Simulation summary

the reaction AlH(N(CH3)3)* → AlH* + N(CH3)3* on Ru(0001) / rev-vdW-DF2 (remark: this method missed its lab check) / activation barrier relative to the adsorbed reactant 1.26 eV
reaction Mo(CH3NCH2)(N(CH3)2)3* → Mo(N(CH3)2)3* + CH3NCH2* on Mo(110) / rev-vdW-DF2 (remark: this method missed its lab check) / activation barrier relative to the adsorbed reactant 0.43 eV
the reaction HCOOH* → CHOH* + O* on Rh(111) precovered with 3.0 CH2CHCH2 per nm², 1.01 nm² cell / RPBE//rev-vdW-DF2 (remark: the reactant is unbound in this method, so this means little) / activation barrier relative to the adsorbed reactant 1.13 eV